DFT results

Q: What does rev-vdW-DF2 give for subsurface interstitial N under the Si-terminated C49-TiSi2(021) surface (axes a < c < b, the most weakly bound atom of an adsorbed layer of 9.8 N atoms/nm² (8 per cell), with the others left on the surface, most stable site 2.37 to 4.73 Å deep) (remark: this method missed its lab check on pure metals; the real surface would probably be partly covered by its own adatoms; the layer reconstructs the surface, and other reconstructions may be lower; reference state: metastable, as a structure with one of the layer's atoms under the surface lies lower)?
A: The ΔE relative to on-surface N is 1.27 eV.

Q: What does RPBE on rescaled rev-vdW-DF2 geometries give for interstitial N in the Ru(10-10) subsurface (N coverage 4.3 atoms/nm² (3 per cell), most weakly bound atom at its most stable site 2.15–4.3 Å below the surface, the rest staying adsorbed) (remark: the same calculation in rev-vdW-DF2 missed its lab check on pure metals)?
A: The ΔE relative to on-surface N is 2.49 eV.

Q: What does RPBE on rescaled rev-vdW-DF2 geometries give for subsurface N_i in ScSi(010) (Sc termination) (c < a < b axes, N loading 1.7 atoms/nm², preferred subsurface site, 2.15–4.3 Å deep) (remark: the same calculation in rev-vdW-DF2 missed its lab check on pure metals; run without spin, though it may be magnetic; reference state: run without spin, though it may be magnetic)?
A: The ΔE relative to on-surface N is 0.00 eV.

Q: What does r2SCAN+rVV10 on rescaled rev-vdW-DF2 geometries give for subsurface N_i in ZrSi2(021) (Si termination) (axes c < a < b, the most weakly bound atom of an adsorbed layer of 4.9 N atoms/nm² (3 per cell), with the others left on the surface, most stable site 2.58 to 5.16 Å deep) (remark: the same calculation in rev-vdW-DF2 missed its lab check on pure metals)?
A: The ΔE relative to on-surface N is 2.12 eV.